Simulation summary

compound	space group	system	method	remark	result
SrHCl	P4/nmm	-	PBE	-	calculated band gap 4.03 eV
ordered RbCl0.5Br0.5	P4/mmm	+3% biaxial strain in the (001) plane, other dimensions held	HSE06@PBE	-	calculated minimum vertical band gap 5.152 eV
TiGeO4	Cmmm	-	MS2	doubtful: it includes the strain energy of another functional's geometry	E_f -2.54 eV/atom
ordered ZnS0.5Se0.5	R3m	-	PBEsol	-	lowest zone-center optical phonon frequency (negative if imaginary) 60.85 cm-1